reaction Ru(Me-amd)2(CO)2* + H* → Ru(Me-amd)(CO)2* + HMe-amd* on Ru(10-15) precovered with 11.8 H per nm², 1.69 nm² cell, HMe-amd: N,N'-dimethylacetamidine, Me-amd: N,N'-dimethylacetamidinate
functional: r2SCAN+rVV10//rev-vdW-DF2
remark: the same calculation in rev-vdW-DF2 missed its lab check on clean surfaces' barriers; an adsorbed state may be short-lived; the barrier may be far too high, as the path may not begin at the reactant's lowest pose; the barrier may be too low, as DFT didn't follow the whole path; DFT didn't follow the whole path
activation barrier with respect to the separately adsorbed reactants: 2.46 eV